Calculated properties

According to r²SCAN ΔSCF on r²SCAN+rVV10 geometries, a surface Al atom (bonded to 5 O; 2.4 Å below the adsorbate-free surface's top heavy atom) beside intact adsorbed HfCl4 on Al2O3 (amorphous, bare surface) (at a coverage of 0.90/nm²) (remark: its lab check passed, but had no case like this; one small patch, and a learned potential made the glass; at best metastable, as a reacted form is lower) has a core-level Al 2p3/2 binding-energy shift (relative to the substrate's own line) of 0.31 eV, an initial-state part of the Al 2p3/2 shift (relative to the substrate's own line) of 0.22 eV and a final-state (screening) part of the Al 2p3/2 shift (relative to the substrate's own line) of 0.09 eV.